Calculated properties

[LAK on r2SCAN geometries] low-density a-InGaZnO₄ (ρ = 5.53 g/cm³), O atom (bonded to 1 In, 1 Ga and 1 Zn; 3.12 Å from the defect) at interstitial H (charge -1; as a hydroxyl; nearest metals Ga at 2.4 Å, In at 2.6 Å, In at 2.7 Å, Ga at 2.7 Å and Ga at 2.9 Å) (remark: such values missed their lab check; a learned potential made the glass; metals trap two of the electrons, and in HSE06 such forms are almost never as stable as charge +1): quadrupole coupling C_Q of ¹⁷O = -4.49 MHz